Simulation summary

crystal & case & theory & remark & result \\
\hline
Si$_{0.5}$Ge$_{0.5}$(100)-2×1:H (one per dimer atom) after H→Cl exchange at 3.3 per nm² & recoil ejection of SiCl from the surface, SiCl kicked as a whole normal to and out of the surface, 2 Si-Si and 1 Si-Ge bonds to the surface, Si lying 2.00 Å below the top atom, 1.22 nm² lateral cell, 0 K & r²SCAN molecular dynamics & not checked against measurements; a weaker kick sends it skimming sideways, and might free it in the end; the threshold for a recoil of one of its atoms alone could be quite different & min. recoil energy required for ejection 9.09 eV; threshold recoil energy / frozen-atom removal energy 1.45 \\
(0001) face of hexagonal La$_2$O$_3$, initially bare, after each of 3.3 O per nm² is replaced by 2 Cl & reaction O(surface) + 2 HCl(g) → 2 Cl(surface) + H2O(g), A = 1.20 nm² per surface cell & r²SCAN+rVV10 & not checked against measurements; a rebuilt layer, which a real surface needn't reach & average reaction energy from zero to this coverage -3.05 eV; mean ΔE$_{rxn}$ from 1.7 nm⁻² up to this coverage -3.40 eV \\
wurtzite (B4) ZnO with a bare (10$\bar{1}$0) surface & surface Zn atom (bonded to 3 O, and to S of the adsorbate; 0.1 Å above the adsorbate-free surface's top heavy atom; Zn-O 1.91 to 2.01 Å, Zn-adsorbate S 2.43 Å) beside reacted H2S (split into SH (on Zn) and H (on O)), adsorbed at a surface density of 0.75 × 10¹⁴ per cm² & PBEsol ΔSCF on r²SCAN+rVV10 geometries & its lab check passed, but had no case like this; its calibration, in a metal, may not carry over; other products may be lower & Zn 2p3/2 core-level binding energy (CLBE, from the surface's pre-adsorption vacuum level, aligned to one measured peak) 1026.26 eV \\
amorphous Si$_3$N$_4$ with NH$_2$ and NH surface densities of 4.3 and 4.3 nm⁻² & etch step (*N)SiF3 + HCl(g) → *NH + SiClF3(g) (HCl breaking the last Si-N back bond; once the site has reacted with 2 HF), at the Si atom initially coordinated to three F at 1.58, 1.58 and 1.58 Å and one N at 1.67 Å, breaking the 1.67 Å bond, 1.16 nm² supercell & RPBE//r²SCAN+rVV10 & r2SCAN+rVV10 missed its lab check on barriers; a higher saddle may lie on the way; its edge-sharing tetrahedra may be unusually reactive; one patch of a glass that a learned potential made; one site of one small amorphous model; the surface is metastable, as it has a lower form & ΔE$_{TS}$ vs. isolated reactants 0.87 eV; E$_a$,rev (from adsorbed products) 0.70 eV \\
monoclinic HfO$_2$ & oxygen-site nitrogen neighboring hafnium-site zirconium (N$_{\mathrm{O}}$–Zr$_{\mathrm{Hf}}$), charge +2, spin 1/2, on the O site with 3 Hf at a mean 2.08 Å, about C1 symmetry, nucleus: Zr with 6 O at 2.04 to 2.28 Å and 1 N at 2.15 Å, part of the defect, 2.15 Å from the atom with the most spin & PBEsol on HSE06 geometries & the isotropic part is numerically unsure by about 3 MHz; the isotropic part lacks core polarization & isotropic component of the ⁹¹Zr hyperfine tensor 2.53 MHz \\
clean (001) surface of monoclinic ZrO$_2$ & ordered monolayer of the thiol C8H18S (R-SH → RS* + H*, R = octyl, H* on a surface anion), coverage 2.48 molecules nm⁻², 2 per surface cell & rev-vdW-DF2 & includes a rearrangement of the surface & number of gauche defects in the chains 0 per cell; average number of bonds between adsorbate and surface, N$_b$ 2 per molecule; average length of the bonds between the molecule's sulfur and surface zirconium 2.88 Å \\
a-InGaZnO (In:Ga:Zn = 1:1:2) & O atom (bonded to 2 In and 1 Ga; 2.98 Å from the defect) at an O vacancy holding one H (charge -1; as H on metal; the missing O was bonded to 2 In and 2 Zn; nearest metals Zn at 1.7 Å, Zn at 2.0 Å, In at 2.1 Å, In at 2.1 Å and In at 3.1 Å) & LAK on r²SCAN geometries & such values missed their lab check; a learned potential made the glass; it may ionize in a larger cell; metals trap two of the electrons, and in HSE06 such forms are almost never as stable as charge +1 & ¹⁷O QCC (C_Q) 5.26 MHz \\
the second intermediate in the aqueous cleavage of the Si-Ge bond of SiH(GeH3)(SiH3)-GeH3 (a cluster model of SiGe) by OH⁻ & 3 further explicit waters, etchant at 1 mol/L, associative path; at this point: with the bond broken and a new group on the center & ωB97M-V/SMD//B3LYP-D4 & - & IAO charge on the central Si atom 0.69 e; IAO charge on the leaving Ge -0.37 e; Wiberg bond index of the newly formed Si–O bond 0.73 \\
gaseous RuO2Cl2 & name: dichlorodioxoruthenium & binary-encounter-Bethe (BEB) theory on G0W0 levels//ωB97X-D3(BJ) & not checked against measurements & ionization rate constant K$_{iz}$ for Maxwellian electrons at T$_e$ = 2 eV 2e-16 m³/s; ionization rate constant K$_{iz}$ for Maxwellian electrons at T$_e$ = 3 eV 2e-15 m³/s; ionization rate constant K$_{iz}$ for Maxwellian electrons at T$_e$ = 5 eV 1.6e-14 m³/s; ionization rate constant K$_{iz}$ for Maxwellian electrons at T$_e$ = 10 eV 8.9e-14 m³/s \\
V_O in a-In-Ga-Zn-O (In:Ga:Zn = 10:1:1) & sample #1, 177 atoms & HSE06 (relaxed in HSE06) & a learned potential made the glass; not checked against measurements; the RPA puts such levels lower in energy & +2/0 transition level depth below the conduction band edge, from the global-minimum site of each charge state -0.67 eV \\
(111) face of bare iridium & ordered monolayer of the thiol C6HF5S (R-SH → RS* + ½ H2, R = pentafluorophenyl), coverage 3.14 molecules nm⁻², 2 per surface cell & r²SCAN+rVV10 on rev-vdW-DF2 geometries & not checked against measurements & substrate work function before coating 5.64 eV \\
polar o-Hf$_{0.5}$Zr$_{0.5}$O$_2$ with 3.12% of the cations replaced by Sr and 1.56% of the O sites left vacant as compensation & Zr$_{16}$Hf$_{15}$SrO$_{63}$ SQS (one configuration), (111) film strained biaxially by -2%, collective polarization reversal, o-t-o path & r²SCAN+rVV10 & the tetragonal structure is distorted & V/N$_{cation}$ at the transition state 33.35 Å³; theoretical bandgap energy (at the transition state) 4.11 eV \\
first intermediate in the aqueous cleavage of the Ge-Ge bond of Ge(GeH3)(OH)2-GeH3 (a cluster model of germanium) by OH⁻ & 4 further explicit waters, etchant at 1 mol/L, associative path; at this point: adduct & ωB97M-V/SMD//B3LYP-D4 & - & bond order (Wiberg) of the Ge–Ge linkage to the departing fragment 0.91; IAO charge on the central Ge atom 0.95 e; IAO charge on the leaving Ge 0.21 e \\
gaseous SnCl2(NH3) & name: amminedichlorotin & binary-encounter-Bethe (BEB) theory on G0W0 levels//ωB97X-D3(BJ) & not checked against measurements & ionization rate constant K$_{iz}$ for Maxwellian electrons at T$_e$ = 2 eV 5.8e-16 m³/s; ionization rate constant K$_{iz}$ for Maxwellian electrons at T$_e$ = 3 eV 4.4e-15 m³/s; ionization rate constant K$_{iz}$ for Maxwellian electrons at T$_e$ = 5 eV 2.6e-14 m³/s; ionization rate constant K$_{iz}$ for Maxwellian electrons at T$_e$ = 10 eV 1.2e-13 m³/s \\
surface reaction RuH$_2$(PF$_3$)$_4$* + H* ⟶ RuH(PF$_3$)$_4$* + H$_2$* over Al-terminated RuAl(100) with 13.6 nm⁻² of preadsorbed H & lateral cell area: 1.61 nm² & harmonic transition-state theory on RPBE//rev-vdW-DF2 & an adsorbed state may be short-lived; it may split as it lands; may be too fast, as any rise to the separated fragments isn't counted & log10 of the forward rate constant in site⁻¹ s⁻¹ at 200 °C and unit coverages 9.2; log10 of the forward rate constant in site⁻¹ s⁻¹ at 300 °C and unit coverages 9.8; log10 of the forward rate constant in site⁻¹ s⁻¹ at 400 °C and unit coverages 10.3 \\
Ge & carbon at a substitutional site neighboring sulfur at a substitutional site (C$_{\mathrm{Ge}}$–S$_{\mathrm{Ge}}$), experimental lattice constants, q = +1, C_3v point group & HSE06 hybrid DFT & - & mean bond length d_C–Ge from the defect C to its 3 nearest Ge atoms (64-atom host supercell, 1×1×1 k-mesh) 1.994 Å; mean bond length d_S–Ge from the defect S to its 3 nearest Ge atoms (64-atom host supercell, 1×1×1 k-mesh) 2.403 Å \\